Simulation summary

wurtzite AlN with Sc on 25% of the cation sites, (0001) film at +3% biaxial strain, one quasi-random Al36Sc12N48 cell / LDA (remark: not checked against measurements) / static permittivity perpendicular to c (at fixed strain): 9.85 / static permittivity along c (at fixed strain): 15.54
wurtzite AlN with Mg on 25% of the cation sites and Hf on 25% of the cation sites, stress-free, one quasi-random Al24Mg12Hf12N48 cell / r²SCAN+rVV10 / static permittivity perpendicular to c (at fixed strain): 9.33 / static permittivity along c (at fixed strain): 14.56
wurtzite Al0.75Sc0.25N with Ga on 8.33% of the cation sites, (0001) film at -2% biaxial strain, one quasi-random Al32Sc12Ga4N48 cell / r²SCAN+rVV10 (remark: not checked against measurements) / static permittivity perpendicular to c (at fixed strain): 8.98 / static permittivity along c (at fixed strain): 11.00
Zn-Nb co-doped wurtzite GaN with 4.17% Zn and 2.08% Nb on the cation sites, zero external stress, random alloy modelled by one Ga₄₅Zn₂NbN₄₈ SQS / HSE06 (remark: not checked against measurements) / static permittivity perpendicular to c (at fixed strain): 9.66 / static permittivity along c (at fixed strain): 10.90